Calculated properties

vdW-DF gives the (100) surface of La3NOS2 (C2/m) (7.8 Å film) (remark: doubtful: it includes the strain energy of another functional's geometry) a γ_surf of 1.38 J/m^2.
HSEsol gives a (110) slab of CuAgScY (P4mm) (9.5 Å thick film) (remark: doubtful: it includes the strain energy of another functional's geometry) a γ_surf of 1.23 J/m^2.
PET-OMat-S (machine-learned potential) gives the (001) surface of Nb5Ru6Pd (Immm) (12.7 Å film) a γ_surf of 2.40 J/m^2.
LDA gives a (110) slab of AlAuS₂ (P2/c) (15.7 Å thick film) (remark: doubtful: it includes the strain energy of another functional's geometry) a γ_surf of 0.92 J/m^2.
r2SCAN gives the (010) surface of PtPdTe2Se2 (Pc) (19.6 Å film) a γ_surf of 0.28 J/m^2.
PBEsol gives a (110) slab of Al₄Co₅W (P4/mmm) (3.9 Å thick film) a γ_surf of 2.58 J/m^2.
PET-OMat-S (machine-learned potential) gives a (101̄0) slab of Fe₃RuY₂ (P6₃/mmc) (13.1 Å thick film) a γ_surf of 1.22 J/m^2.
PET-OMat-S (machine-learned potential) gives the (11-20) surface of Co3AgCu3 (R3m) (3.8 Å film) a γ_surf of 1.69 J/m^2.